{"formula": "Pd2Sn4Sb", "sg": "R-3m", "xc": "OFR2", "DOS near EF (about ±0.2 eV) [states/eV per atom]": 0.507}
{"formula": "Pb₃Se₂Te(112̄0) surface", "sg": "P3̄m1", "case": "film thickness 8.8 Å", "xc": "vdW-DF2", "ionization potential (IP) [eV]": 5.0}
{"formula": "Ti₂Ga₅", "sg": "P4/mbm", "xc": "HSE06 hybrid DFT", "calculated band gap [eV]": 0.0}
{"formula": "Zr₂RuGa₃", "sg": "P6₃/mmc", "xc": "DFT (PBEsol)", "B0 [GPa]": 154}
{"formula": "A15 niobium-germanium", "sg": "Pm3̄n", "case": "point defect Rh_Ge, with 25% rhodium", "xc": "vdW-DF2", "DOS near EF (about ±0.4 eV) [states/eV per atom]": 1.052}
{"formula": "Ti₃TaCoAl₅", "sg": "P4mm", "case": "neutral point defect v_Ta, 40-atom supercell", "xc": "optPBE-vdW", "DOS near EF (about ±0.4 eV) [states/eV per atom]": 0.724, "near-EF spin polarization [%]": 0.32, "max. atomic spin moment ms [μB]": 0.130}
{"formula": "Sc4TiAs5", "sg": "I4/m", "case": "neutral As vacancy (next to 4 Sc and 2 Ti), 40-atom cell, from the pure elements", "xc": "r2SCAN+rVV10", "formation energy E_f [eV]": 3.3}
{"formula": "YWN₃", "sg": "C2/c", "xc": "PET-MAD-S 1.6 (machine-learned potential)", "mean atomic volume [Å3/atom]": 15}
{"formula": "Pt₂GeSi", "sg": "Pmma", "case": "point defect Ga_Ge, with 25% gallium", "xc": "DFT (PBEsol)", "DOS near EF (about ±0.4 eV) [states/eV per atom]": 0.150}
{"formula": "YB(100) surface", "sg": "Cmcm", "case": "film thickness 5.3 Å", "xc": "DFT (PBEsol)", "surface energy σ [J m⁻²]": 1.8}
{"formula": "LiFeN", "sg": "Pmn2₁", "xc": "MACE-MPA-0 (machine-learned potential)", "remark": "without LO-TO splitting", "highest-frequency Γ mode without LO–TO splitting [cm-1]": 468}
{"formula": "MgCu₆Al", "sg": "P6̄m2", "case": "neutral point defect Mg_Cu (site 1 of 2), 24-atom supercell", "xc": "HSE06 hybrid DFT", "DOS near EF (about ±0.4 eV) [states/eV per atom]": 0.249}
{"formula": "RbKAuBi", "sg": "Ama2", "case": "point defect Sn_Bi, 1 in every 8 substituted", "xc": "r2SCAN meta-GGA", "net μ_spin per cell [μB]": 0.999, "max. atomic spin moment ms [μB]": 0.226}
{"formula": "Sc₃HfCu₂(110) surface", "sg": "P4mm", "case": "film thickness 6.7 Å", "xc": "r2SCAN meta-GGA", "DOS near EF (about ±0.2 eV) [states/eV per atom]": 1.125, "near-EF spin polarization [%]": -4.02, "max. atomic spin moment ms [μB]": 0.200}
{"formula": "Ni3Fe", "sg": "P4/nmm", "case": "(100) surface, 6.1 Å film", "xc": "r2SCAN+rVV10", "DOS near EF (about ±0.2 eV) [states/eV per atom]": 0.857, "near-EF spin polarization [%]": -68.11, "max. atomic spin moment ms [μB]": 3.134}
{"formula": "Mn₃Ge₂(101̄1) surface", "sg": "R3̄m", "case": "film thickness 8.4 Å", "xc": "DFT (PBEsol)", "remark": "doubtful: the cells may be in different spin or electronic states, so their differences needn't come from the stated change", "magnetization M [Bohr magnetons per atom]": 0.1}
{"formula": "SrCuO₂", "sg": "Cmmm", "xc": "HSE12s+SOC", "DOS near EF (about ±0.4 eV) [states/eV per atom]": 0.148}
{"formula": "Mg3Ru2Ga3", "sg": "P-62m", "case": "neutral Ru vacancy, 24-atom cell, from the pure elements", "xc": "BLYP", "remark": "doubtful: it includes the strain energy of another functional's geometry", "formation energy E_f [eV]": 0.3}
{"formula": "SrScAgSeTe₂(110) surface", "sg": "Cmcm", "case": "film thickness 8.1 Å", "xc": "DFT (PBEsol)", "calculated band gap [eV]": 1.1}
{"formula": "SiSn", "sg": "Pmna", "case": "(100) surface, 8.3 Å film, hydrogen-capped", "xc": "DFT (PBEsol)", "electron affinity (EA) [eV]": 3.8}
{"formula": "Ga₄TeS₃", "sg": "Cm", "xc": "rVV10", "calculated direct band gap [eV]": 0.629}
{"formula": "orthorhombic-I hafnium oxide(010) surface", "case": "film thickness 15.0 Å", "xc": "WC", "remark": "doubtful: it includes the strain energy of another functional's geometry", "surface energy σ [J m⁻²]": 2.0}
{"formula": "LaYGeSe", "sg": "R3m", "case": "point defect P_Ge, 1 in every 7 substituted", "xc": "HSE06 hybrid DFT", "remark": "doubtful: it includes the strain energy of another functional's geometry", "substitution energy E_sub [eV]": -2.0}
{"formula": "FePtCu", "sg": "Imm2", "xc": "r2SCAN+rVV10", "DOS near EF (about ±0.4 eV) [states/eV per atom]": 0.491, "near-EF spin polarization [%]": -43.93, "max. atomic spin moment ms [μB]": 3.276}